Computed values

C on Si's site next to interstitial N in diamond cubic Si in Fd-3m (net spin 1 μB at charge 0 and 0 μB at charge -1) was studied in r2SCAN meta-GGA, where its ΔQ (0/-1) equals 1.16 amu^½ Å and its max. atomic displacement, 0/-1 equals 0.16 Å. Within HSE06 hybrid DFT, oxygen interstitial near the heterointerface of an amorphous Al$_2$O$_3$ film on amorphous SiO$_2$ (at a depth of 0.1 Å in amorphous SiO$_2$ from interface 2, bonded to 1 Al + 1 O for q = +1 and to 3 Al for q = -2) (remark: one site in one model; this method missed its lab check; includes rebonding) is found to have a ΔQ (0/-2) of 10.1 amu^½ Å. Within HSE06 hybrid DFT, tungsten substituting for gallium near the interface of amorphous Al$_2$O$_3$ on amorphous InGa$_3$Zn$_2$O$_8$ (0.6 Å deep in the a-InGa$_3$Zn$_2$O$_8$ layer measured from interface 1, bonded to 4 O) (remark: one site in one model; one charge is only metastable; the glass itself may hold the carrier; includes a wider rearrangement of the stack; a lower state of another sort isn't counted; not converged with the cell's size; includes rebonding) is found to have a ΔQ (+3/+1) of 22.8 amu^½ Å. C$_{Si}$–Al$_{Si}$ in beta-N$_4$Si$_3$ (spin state with total moment 1 μB for defect charge -2 and 0 μB for defect charge -3) was studied in HSE06 hybrid DFT (remark: the pair isn't bound at some charges), where its ΔQ (-2/-3) equals 2.34 amu^½ Å and its max. atomic displacement, -2/-3 equals 0.40 Å. F on N's site next to interstitial H in wurtzite GaN in P63mc (net spin 0 μB at charge +3 and 1 μB at charge +2) was studied in DD-r2SCAN (remark: one charge is never the lowest (negative U); the pair isn't bound at some charges), where its ΔQ (+3/+2) equals 3.49 amu^½ Å and its max. atomic displacement, +3/+2 equals 0.66 Å. Within DD-r2SCAN, the Te$_{O}$ defect in cubic In$_2$O$_3$ (spin state with total moment 1 μB for defect charge +5 and 0 μB for defect charge +4) (remark: one charge is never the lowest (negative U); it has rearranged away from the named sites; an unsure charge correction) is found to have a ΔQ (+5/+4) of 2.86 amu^½ Å and a max. atomic displacement, +5/+4 of 0.20 Å. Within HSE06+D3(BJ), interstitial H near the interface of amorphous HfO2 on monolayer WS2 (0.4 Å into the monolayer WS2 from interface 1, bonded to 1 O at charge +1, bonded to 1 Hf at charge -1) (remark: one site in one model; one charge is only metastable; its depth differs with its charge; this method missed its lab check; includes rebonding) is found to have a ΔQ (+1/-1) of 11.3 amu^½ Å. The Li$_{Be}$ defect in wurtzite BeO (spin state with total moment 2 μB for defect charge +1 and 1 μB for defect charge 0) was studied in HISS, where its ΔQ (+1/0) equals 1.09 amu^½ Å and its max. atomic displacement, +1/0 equals 0.18 Å. A vacancy of Hf in HfZrO4 in Pc (net spin 1 μB at charge -3 and 0 μB at charge -4) was studied in r2SCAN meta-GGA (remark: one charge is never the lowest (negative U)), where its ΔQ (-3/-4) equals 3.29 amu^½ Å and its max. atomic displacement, -3/-4 equals 0.29 Å. Within DD-r2SCAN, Mn on Y's site in cubic Y2O3 in Ia-3 (on the Y site with 6 O neighbours at a mean 2.28 Å, net spin 4 μB at charge +2 and 3 μB at charge +1) (remark: the same atoms are lower as another defect) is found to have a ΔQ (+2/+1) of 2.88 amu^½ Å and a max. atomic displacement, +2/+1 of 0.20 Å. Within HSE06 hybrid DFT, In$_{Hf}$–F$_{O}$ in monoclinic HfO$_2$ in P2$_1$/c, No. 14 (O sublattice position coordinated by 3 Hf atoms, mean separation 2.08 Å, total spin magnetization 1 μB (charge state +1), 0 μB (charge state 0)) is found to have a ΔQ (+1/0) of 3.16 amu^½ Å and a max. atomic displacement, +1/0 of 0.16 Å. V$_{C}$–O$_{C}$ in cubic C in Fd-3m, No. 227 (spin state with total moment 0 μB for defect charge +2 and 1 μB for defect charge +1) was studied in HSE06 hybrid DFT (remark: may be a broken-symmetry spin state), where its ΔQ (+2/+1) equals 0.37 amu^½ Å and its max. atomic displacement, +2/+1 equals 0.04 Å. C on Si's site next to a vacancy of O in α-quartz SiO2 in P3221 (net spin 1 μB at charge -1 and 0 μB at charge -2) was studied in HISS (remark: it has rearranged away from the named sites), where its ΔQ (-1/-2) equals 3.22 amu^½ Å and its max. atomic displacement, -1/-2 equals 0.27 Å. H$_{i}$–F$_{O}$ in zincite (OZn) (spin state with total moment 1 μB for defect charge +1 and 0 μB for defect charge 0) was studied in DD-r2SCAN (remark: one charge is never the lowest (negative U); the pair isn't bound at some charges), where its ΔQ (+1/0) equals 5.25 amu^½ Å and its max. atomic displacement, +1/0 equals 1.02 Å. interstitial O near the HfO$_2$/GaN(0001) interface (4.4 Å into a-HfO$_2$ from interface 2, N-face GaN(000-1)/a-HfO$_2$, bonded to 3 Hf + 1 O for q = 0, to 4 Hf for q = -2) was studied in HSE06 hybrid DFT (remark: one site in one model; a metastable level; includes a wider rearrangement of the stack; not converged with the cell's size; this method missed its lab check; includes rebonding), where its ΔQ (0/-1) equals 49.4 amu^½ Å. Within HISS, Rh on Ga's site in CuAu-I ordered InGaAs2 in P-4m2 (net spin 1 μB at charge +1 and 2 μB at charge 0) (remark: the spin is unsure) is found to have a ΔQ (+1/0) of 2.74 amu^½ Å and a max. atomic displacement, +1/0 of 0.12 Å. Within HISS, the Cu$_{Si}$ defect in sinoite (N$_2$OSi$_2$) (spin state with total moment 4 μB for defect charge +1 and 3 μB for defect charge 0) is found to have a ΔQ (+1/0) of 1.44 amu^½ Å and a max. atomic displacement, +1/0 of 0.18 Å. Within DD-r2SCAN, the Co$_{Hf}$ defect in tetragonal HfO$_4$Si in I4$_1$/amd, No. 141 (spin state with total moment 4 μB for defect charge -1 and 3 μB for defect charge -2) is found to have a ΔQ (-1/-2) of 2.29 amu^½ Å and a max. atomic displacement, -1/-2 of 0.17 Å. O$_{i}$–Si$_{C}$ in 4H-CSi (hexagonal C site, spin moment 1 μB in charge state -1 and 0 μB in charge state -2) was studied in r2SCAN meta-GGA (remark: one charge is never the lowest (negative U)), where its ΔQ (-1/-2) equals 1.91 amu^½ Å and its max. atomic displacement, -1/-2 equals 0.24 Å. Re on Ga's site in β-Ga2O3 in C2/m (on the Ga site with 6 O neighbours at a mean 2.00 Å, net spin 1 μB at charge +3 and 2 μB at charge +2) was studied in r2SCAN meta-GGA, where its ΔQ (+3/+2) equals 1.96 amu^½ Å and its max. atomic displacement, +3/+2 equals 0.12 Å. The C$_{O}$ defect in cassiterite (O$_2$Sn) (spin state with total moment 0 μB for defect charge +6 and 1 μB for defect charge +5) was studied in HSE06 hybrid DFT (remark: it has rearranged away from the named sites; the same atoms are lower as another defect; one charge is never the lowest (negative U); an unsure charge correction), where its ΔQ (+6/+5) equals 3.11 amu^½ Å and its max. atomic displacement, +6/+5 equals 0.15 Å. Within r2SCAN meta-GGA, the Ru$_{Ge}$ defect in rutile GeO$_2$ in P4$_2$/mnm, No. 136 (spin state with total moment 3 μB for defect charge +1 and 2 μB for defect charge 0) is found to have a ΔQ (+1/0) of 0.91 amu^½ Å and a max. atomic displacement, +1/0 of 0.04 Å. The Ti$_{Al}$ defect in wurtzite AlN (spin state with total moment 0 μB for defect charge +1 and 1 μB for defect charge 0) was studied in HISS, where its ΔQ (+1/0) equals 1.03 amu^½ Å and its max. atomic displacement, +1/0 equals 0.10 Å. Within HSE06 hybrid DFT, As_Al near the Al$_2$O$_3$/cation-terminated In$_{0.5}$Ga$_{0.5}$As(001) interface (5.8 Å into the amorphous Al2O3 from interface 1, the upper cation-terminated (001) face of In0.5Ga0.5As against Al2O3, at a site bonded to 5 O) (remark: one site in one model; one charge is only metastable; includes a wider rearrangement of the stack; not converged with the cell's size; this method missed its lab check; includes rebonding) is found to have a ΔQ (+2/0) of 20.6 amu^½ Å.